Task: estimate the PBE+D3(BJ) result for zinc-blende ZnS in F-43m (-0.5% uniaxial strain along [111]).
Answer: computed energy gap 2.16 eV
Experimentally, unstrained ZnS (sphalerite, F-43m) has a band gap of 3.6 eV.

Q: What does GFN1-xTB (tight binding) give for 2H-SiC in P63mc (+1.6% biaxial strain in the (0001) plane, other dimensions held)?
A: The computed energy gap is 2.82 eV.
In experiments on unstrained SiC (2H, P63mc), the band gap is 3.33 eV.

Task: estimate the GGA-PBEsol result for tetragonal RuIrGeTi in No. 99.
Answer: computed energy gap 0.00 eV

Q: What does GGA-PBEsol give for tetragonal LaNi<sub>2</sub>Si<sub>2</sub> in No. 139 (using the LaNi<sub>2</sub>P<sub>2</sub> cell parameters)?
A: The computed energy gap is 0.00 eV.

Q: What does DFT-LDA give for zinc aluminate spinel (ε = +2.4% along [001], all other strain components zero)?
A: The computed energy gap is 3.99 eV.

Task: estimate the PBE0 result for tetragonal ScAlN<sub>2</sub> in No. 115 (ε<sub>biax</sub> = -2.4% in the (001) plane).
Answer: computed energy gap 4.23 eV

Q: What does GFN1-xTB (tight binding) give for Cu4I3Cl in P-43m?
A: The computed energy gap is 2.31 eV.

Q: What does GGA-PBE give for palladium (+2.25% biaxial strain parallel to (001), zero out-of-plane strain)?
A: The computed energy gap is 0.00 eV.
Measurements on unstrained Pd (Fm-3m) find a band gap of 0 eV (a metal, no gap).

Task: estimate the HSE06@PBE result for tetragonal Li<sub>2</sub>CaPbO<sub>4</sub> in No. 121 (using the Li<sub>2</sub>CaGeO<sub>4</sub> cell parameters).
Answer: computed energy gap 3.18 eV

Task: estimate the GGA-PBE result for orthorhombic AlCu<sub>3</sub> in No. 47 (using the NiCu<sub>3</sub> cell parameters).
Answer: computed energy gap 0.00 eV

Task: estimate the GW (G0W0 from PBE) result for Mg3Sb2 in P-3m1.
Answer: computed energy gap 0.52 eV
As measured, it has a band gap of 0.82 eV (0 K).

Q: What does GGA-PBEsol give for trigonal Ta<sub>3</sub>NbC<sub>2</sub> in No. 156 (using the Ta<sub>3</sub>VC<sub>2</sub> cell parameters)?
A: The computed energy gap is 0.00 eV.

Q: What does GW (G0W0 from PBE) give for wurtzite beryllium oxide in No. 186 (P = 10 GPa)?
A: The computed energy gap is 10.91 eV.
Experimentally, BeO (wurtzite, P63mc) at ambient pressure has a band gap of 10.5 eV (approximate value).

Q: What does rev-vdW-DF2 give for orthorhombic Sc<sub>2</sub>InN<sub>3</sub> in No. 71?
A: The computed energy gap is 1.11 eV.

Q: What does HSE06@PBE give for B1 sodium hydride?
A: The computed energy gap is 4.85 eV.

Q: What does PW91 give for NaCl-type tin antimonide?
A: The computed energy gap is 0.00 eV.
Experimentally, SnSb (phase not stated) has a band gap of 0 eV (a metal, no gap).